Computed values

With HSE06 hybrid DFT, we obtain for Si-site Ru in 4H-SiC (on the hexagonal site of Si, net spin 0 μB at charge 0 and 1 μB at charge -1) a configuration coordinate displacement ΔQ for the 0/-1 transition of 0.57 amu^½ Å and a largest atomic displacement between the 0 and -1 charge states of 0.08 Å.
With r2SCAN meta-GGA, we obtain for Si-site Ge neighboring an interstitial H atom in β-Si3N4 (net spin 0 μB at charge +1 and 1 μB at charge 0) (remark: it has rearranged away from the named sites; one charge is never the lowest (negative U)) a configuration coordinate displacement ΔQ for the +1/0 transition of 11.63 amu^½ Å and a largest atomic displacement between the +1 and 0 charge states of 1.45 Å.
Calculations on N-site As neighboring Ga-site B in α-GaN (net spin 1 μB at charge +1 and 0 μB at charge 0) with HISS yield a configuration coordinate displacement ΔQ for the +1/0 transition of 1.48 amu^½ Å and a largest atomic displacement between the +1 and 0 charge states of 0.17 Å.
With HISS, we obtain for an interstitial Ta atom in alpha-Al2O3 (net spin 2 μB at charge -1 and 1 μB at charge -2, in a metastable form at charge -2) (remark: one charge is never the lowest (negative U); the spin is unsure) a configuration coordinate displacement ΔQ for the -1/-2 transition of 1.66 amu^½ Å and a largest atomic displacement between the -1 and -2 charge states of 0.13 Å.
Calculations on a N substitutional neighboring a Zn substitutional in Si-I (net spin 1 μB at charge 0 and 0 μB at charge -1) with HISS yield a configuration coordinate displacement ΔQ for the 0/-1 transition of 1.56 amu^½ Å and a largest atomic displacement between the 0 and -1 charge states of 0.13 Å.
Calculations on Hf-site Al neighboring the O vacancy in baddeleyite-type HfO2 (on the O site with 4 Hf neighbours at a mean 2.20 Å, net spin 1 μB at charge 0 and 0 μB at charge -1, in a metastable form at charge 0) with DD-r2SCAN yield a configuration coordinate displacement ΔQ for the 0/-1 transition of 2.79 amu^½ Å and a largest atomic displacement between the 0 and -1 charge states of 0.11 Å.
Calculations on O-site C in bixbyite In2O3 (net spin 1 μB at charge +5 and 0 μB at charge +4, in a metastable form at charge +4) with HSE06 hybrid DFT (remark: it has rearranged away from the named sites; one charge is never the lowest (negative U); the same atoms are lower as another defect; an unsure charge correction) yield a configuration coordinate displacement ΔQ for the +5/+4 transition of 4.59 amu^½ Å and a largest atomic displacement between the +5 and +4 charge states of 0.31 Å.
With DD-r2SCAN, we obtain for Zn-site Mg neighboring the Zn vacancy in indium gallium zinc oxide InGaZnO4 (P2/m, monoclinic) (with its cations ordered, net spin 1 μB at charge -1 and 0 μB at charge -2) (remark: one charge is never the lowest (negative U)) a configuration coordinate displacement ΔQ for the -1/-2 transition of 4.02 amu^½ Å and a largest atomic displacement between the -1 and -2 charge states of 0.28 Å.
With HSE06 hybrid DFT, we obtain for Ti-site Pd in rutile TiO2 (net spin 0 μB at charge 0 and 1 μB at charge -1) (remark: depends on the cell's size) a configuration coordinate displacement ΔQ for the 0/-1 transition of 1.84 amu^½ Å and a largest atomic displacement between the 0 and -1 charge states of 0.14 Å.